Simulation summary

Within r2SCAN, Ni4RhPt5 (No. 123) is found to have a width of the photon-energy range with hyperbolic dispersion of 0.00 eV and a ⟨ε2^inter⟩ (800–2500 nm) of 48.
C16H13ClOS (Cc) was studied in r2SCAN+rVV10, where its DOS effective mass md* of the conduction band equals 4.3 m_e, its effective density of states for electrons at T = 300 K equals 2.3e+20 cm⁻³, its energy difference between the first and second conduction bands equals 0.30 eV, its effective mass (holes) equals 5.8 m_e, its valence-band density-of-states effective mass equals 5.2 m_e and its 300 K effective density of valence-band states NV equals 3e+20 cm⁻³.
ZrCoAl3 (Pnma) was studied in r2SCAN, where its absolute value of eQV_zz/h at the cobalt nucleus equals 25.4 MHz and its highest pure quadrupole resonance frequency of cobalt equals 5.43 MHz.
fresnoite-type barium titanium germanate (No. 100) was studied in r2SCAN, where its Vzz at the Ba nucleus equals -15.7 ×10²¹ V/m², its barium electric field gradient (EFG) asymmetry parameter equals 0.32, its absolute value of eQV_zz/h at the barium nucleus equals 89.7 MHz, its highest pure quadrupole resonance frequency of barium equals 45.6 MHz, its Vzz at the Ti nucleus equals 0.98 ×10²¹ V/m² and its titanium electric field gradient (EFG) asymmetry parameter equals 0.00.
FeBe4Al (No. 216) was studied in r2SCAN, where its mean Bader effective charge QB of Fe equals -1.73 e, its mean Bader effective charge QB of Be equals 1.16 e and its mean Bader effective charge QB of Al equals 1.68 e.
SrMgSi2 (No. 62) was studied in r2SCAN, where its Drude plasma frequency equals 2.17 eV, its Fermi-surface rms average of vF equals 5.62 ×10⁵ m/s, its ρ0 × λ equals 63.4 ×10⁻¹⁶ Ω m², its min. plasma freq. equals 0.72 eV, its ħω_p (max) equals 3.54 eV and its best-axis ρλ equals 24.9 ×10⁻¹⁶ Ω m².
Ag2GaSn (P21/m) was studied in r2SCAN, where its unscreened Drude plasma energy equals 6.58 eV, its minimum Drude plasma frequency over polarization directions equals 5.96 eV, its lowest plasmon energy equals 11.63 eV, its −Re(ε)/Im(ε) at a wavelength of 633 nm equals 0.97, its fraction of incident sunlight absorbed by an opaque specimen equals 22 % and its visible transmittance T_vis at a film thickness of 10 nm equals 19 %.
Within r2SCAN with spin–orbit coupling, K2Ag2SnTe4 (No. 42) is found to have a valence-band spin splitting of 18 meV, a valence-band spin-splitting coefficient α of 0.34 eV Å, a spin splitting of the conduction band of 6 meV and a spin-splitting strength α in the conduction band of 0.26 eV Å.
V6CoRh5 (No. 71) was studied in r2SCAN, where its N(EF) equals 0.94 per eV per atom.
Ti3VTe6 (No. 148) was studied in HSE06, where its theoretical band gap equals 0.00 eV.
Pt3B2 (R-3c) was studied in r2SCAN, where its nearest-neighbour Pt–B distance equals 2.16 Å.
Within r2SCAN, Y4N3S (No. 166) is found to have a wavelength at the reflectance minimum of 610 nm and a R_min at the reflectivity dip of 4 %.